Simulation summary

crystal  space group  system  theory  remark  result
cubic yttria  Ia-3  complex formed by a Si-on-Y substitution and a Zr-on-Y substitution, charge -2, C1 symmetry, local vibrational mode: the only one found about its light atoms, mainly a stretch of O-Si  r²SCAN  -  mode kinetic energy fraction on O at 1.77 Å from the defect's Si 0.56; mode kinetic energy fraction on the defect Si 0.18
4H-silicon carbide  -  complex formed by a B-on-Si substitution and a Ga-on-Si substitution, 4H polytype, charge -1, C1 symmetry, local vibrational mode: the highest of 3, in a phonon gap  r²SCAN  -  fraction of the mode's kinetic energy on a C atom 1.76 Å from the defect's B atom 0.31; fraction of the mode's kinetic energy on a C atom 1.75 Å from the defect's B atom 0.14; mode kinetic energy fraction on the defect B 0.12; squared amplitude of the normalized mass-weighted eigenvector on a C atom close to the defect 0.06; fraction of the mode's kinetic energy on a C atom 1.68 Å from the defect's B atom 0.03
zinc-blende GaAs  F-43m  B on Ga's site next to Cu on Ga's site, charge -1, Cs symmetry, local vibrational mode: the 2nd highest of 3  r²SCAN  -  mode kinetic energy fraction on the defect B 0.94; mode kinetic energy fraction on As at 2.17 Å from the defect's B 0.03; tilt of the defect B atom's oscillation direction away from ⟨100⟩ 17 degrees
zinc-blende InP  F-43m  Be on In's site next to Se on P's site, charge 0, C3v symmetry, local vibrational mode: the highest of 4, 2-fold degenerate  r²SCAN  -  mode kinetic energy fraction on the defect Be 0.82; maximum kinetic energy distribution (KED) fraction among the 3 phosphorus atoms 2.23 Å from the defect's beryllium 0.06; squared amplitude of the normalized mass-weighted eigenvector on a P atom 2.23 Å from the defect Be, 2nd largest of 3 such values 0.06; fraction of the mode's kinetic energy on a P atom 2.23 Å from the defect's Be atom (3rd largest fraction among 3 such atoms) 0.06
monoclinic gallium(III) oxide  -  complex formed by a Be-on-Ga substitution and a Fe-on-Ga substitution, charge 0, at a 6-fold site of Ga and a 4-fold site of Ga, C1 symmetry, local vibrational mode: the highest of 2  r²SCAN  -  mode kinetic energy fraction on the defect Be 0.69; fraction of the mode's kinetic energy on an O atom 1.58 Å from the defect's Be (larger fraction of 2 such atoms) 0.13; fraction of the mode's kinetic energy on an O atom 1.58 Å from the defect's Be (smaller fraction of 2 such atoms) 0.12
gallium nitride  -  complex formed by a P-on-N substitution and a native N interstitial, charge +1, C1 symmetry, local vibrational mode: the 4th highest of 6 found about its light atoms, mostly of atoms other than the defect's P and N, in a phonon gap  r²SCAN  -  mode kinetic energy fraction on N at 1.78 Å from the defect's P 0.56; mode kinetic energy fraction on N at 1.74 Å from the defect's P 0.17; fraction of the mode's kinetic energy on a Ga atom 2.53 Å from the defect's P atom 0.02
2H-tungsten diselenide  P63/mmc  complex formed by a Cl-on-Se substitution and an O-on-Se substitution, 2H polytype, at the measured lattice, charge +1, C3v symmetry, local vibrational mode: the highest of 4  r²SCAN  -  mode kinetic energy fraction on the defect O 0.90; mode kinetic energy fraction on the defect Cl 0.05; angle between the c axis and the displacement of the defect O atom 0 degrees
hexagonal lanthana  P-3m1  complex formed by a N-on-O substitution and a Zr-on-La substitution, charge 0, at a 4-fold site of O, C3v symmetry, local vibrational mode: the 2nd highest of 2, mostly of atoms other than the defect's N  r²SCAN  may lie within the host's longitudinal optical band  highest single-atom kinetic energy fraction of the mode among 3 O neighbors at 2.79 Å from the defect N atom 0.24; mode kinetic energy fraction on O at 2.79 Å from the defect N atom (2nd highest value among 3 such neighbors) 0.13; fraction of the mode's kinetic energy on an O atom 2.79 Å from the defect's N (3rd largest fraction among 3 such atoms) 0.12; mode kinetic energy fraction on the defect N 0.10; fraction of the mode's kinetic energy on a Zr atom 1.97 Å from the defect's N atom 0.03
magnesium oxide  -  complex formed by a B-on-Mg substitution and a Sc-on-Mg substitution, charge +1, Cs symmetry, local vibrational mode: the highest of 3  r²SCAN  -  mode kinetic energy fraction on the defect B 0.67; fraction of the mode's kinetic energy on an O atom 1.54 Å from the defect's B (larger fraction of 2 such atoms) 0.11; fraction of the mode's kinetic energy on an O atom 1.54 Å from the defect's B (smaller fraction of 2 such atoms) 0.08; mode kinetic energy fraction on O at 1.55 Å from the defect's B 0.04; tilt of the defect B atom's oscillation direction away from ⟨110⟩ 18 degrees